First-principles data

crystal  symmetry  case  method  remark  result
lanthanum copper oxytelluride (LaCuOTe)  P4/nmm  neutral V_La defect, La-rich  r2SCAN meta-GGA  -  E_f (unrelaxed) 9.12 eV
AlPd  P213  neutral V_Al defect, Al-rich  r2SCAN meta-GGA  -  E_f (unrelaxed) 2.89 eV; ΔM_net 0.0 μ_B
C4H4O2N2  P-1  neutral V_O defect, site 2i at 0.3 0.56 0.82, O-rich  r²SCAN+rVV10  -  E_f (unrelaxed) 5.63 eV; ΔM_net 0.0 μ_B
ordered W0.75Mo0.25Se2  P-6m2  neutral V_Se defect, site 2h at 1/3 2/3 0.44, Se-rich  r²SCAN+rVV10  -  E_f (unrelaxed) 3.25 eV; ΔM_net 0.0 μ_B
Al6C3N2  R-3m  neutral V_N defect, N-rich  r2SCAN meta-GGA  -  E_f (unrelaxed) 5.21 eV
Ag2F5  P-1  neutral V_Ag defect, site 2i at 0.46 0.78 0.25, Ag-rich  r2SCAN meta-GGA  -  E_f (unrelaxed) 5.00 eV; ΔM_net 1 μ_B
CaMg3N4Si  I41/a  neutral V_N defect, site 16f at 0.09 0.42 0.18, N-rich  r2SCAN meta-GGA  -  E_f (unrelaxed) 4.82 eV; ΔM_net 1 μ_B
PdSr  Cmcm  neutral V_Pd defect, Pd-rich  r2SCAN meta-GGA  -  E_f (unrelaxed) 1.19 eV; ΔM_net 0.0 μ_B
Ga3Zr5  P63/mcm  neutral V_Zr defect, site 4d at 1/3 2/3 0, Zr-rich  r2SCAN meta-GGA  -  E_f (unrelaxed) 3.26 eV; ΔM_net -1.6 μ_B
EuPdP  P63/mmc  neutral P vacancy, P-rich  r2SCAN meta-GGA  -  E_f (unrelaxed) 3.19 eV; ΔM_net 0.7 μ_B
Co6Al5Ge  Cmmm  neutral Al vacancy, site 2b at 0.5 0 0, Al-rich  r2SCAN meta-GGA  ends as Co on Al's site beside a vacancy of Co  E_f (unrelaxed) 3.27 eV; ΔM_net 1.7 μ_B
MgPdY  P-62m  neutral V_Pd defect, site 1a at 0 0 0, Pd-rich  r2SCAN meta-GGA  -  E_f (unrelaxed) 2.34 eV; ΔM_net 0.0 μ_B
Mg9Si5  P63/m  neutral V_Mg defect, site 6h at 0.35 0.07 0.25, Mg-rich  r2SCAN meta-GGA  -  E_f (unrelaxed) 1.59 eV; ΔM_net 0.0 μ_B
HfNiAl  P-62m  neutral Al vacancy, Al-rich  r2SCAN meta-GGA  ends as Ni on Al's site beside a vacancy of Ni  E_f (unrelaxed) 3.37 eV; ΔM_net 0.0 μ_B
EuH4Mg  Cmc21  neutral V_Mg defect, Mg-rich  r2SCAN meta-GGA  -  E_f (unrelaxed) 2.45 eV; ΔM_net -2 μ_B
chromium tetraboride (CrB4)  Immm  neutral V_B defect, B-rich  r2SCAN meta-GGA  -  E_f (unrelaxed) 3.18 eV; ΔM_net 0.0 μ_B